Simulation summary

At the LDA level, B_C in otavite (CdCO3) (25% B) (remark: doubtful) shows a M_tot per cell of 0.437 μB and a maximum local spin moment of 0.124 μB. According to r2SCAN, P_Ge in Si4Ge3C [P-43m] (1 in 24) has a DOS near EF (about ±0.4 eV) of 0.079 states/eV per atom. According to r2SCAN, Al3B5N8 [Cm] has a theoretical widest DOS gap near the Fermi level EF of 3.815 eV and a theoretical HOMO-LUMO gap of 3.815 eV. According to PBE, neutral V_Ti (next to 8 Si and 4 Ti) in Ti8Si7Ge [P2/m] (32-atom cell, from the pure elements) has a defect formation energy of 1.56 eV. At the PBE level, a neutral S vacancy (site 6 of 6) in WMoS3Se [P3m1] (36-atom cell, from the pure elements) (remark: doubtful: it includes the strain energy of another functional's geometry) shows a defect formation energy of 3.01 eV. At the PBE+D3(BJ) level, a sheet of α-AgF2 [Pbca] (1 layer) shows an E_vac − EF of 7.07 eV. According to PBE0@PBE, a nanosheet of In3Al2GaSe4Te2 has an electron affinity (EA) of 3.47 eV. According to PW91, a (100)-oriented surface of InGaAs2 [Pmn2_1] (8.3 Å film) has an electron affinity (EA) of 3.94 eV. At the PW91 level, a (11-20)-oriented surface of TaNbC2 [P-6m2] (9.3 Å film) (remark: doubtful: it includes the strain energy of another functional's geometry) shows a surface energy γ of 3.31 J/m2. At the PW91 level, Cs2CaHgF6 [Fm-3m] shows a harmonic average of the effective mass of holes over crystal directions of 1.642 m_0, a Voigt–Reuss–Hill shear modulus of 22.11 GPa, a polycrystalline Young's modulus (Hill) of 58.17 GPa, a maximum zone-centre vibrational frequency of the computational cell of 446.9 cm-1 and an enthalpy of mixing ΔH_mix from the Pm-3m end members CsHgF3 and CsCaF3 of -1.382 meV/atom. According to r2SCAN, the (101) surface of SrRh2Ge2 [I4/mmm] (11.8 Å film) (remark: doubtful: it includes the strain energy of another functional's geometry) has a surface energy γ of 1.34 J/m2. According to PBE, HfZrCrN3 [P3m1] has a DOS near EF (about ±0.4 eV) of 0.302 states/eV per atom and a maximum local spin moment of 1.866 μB.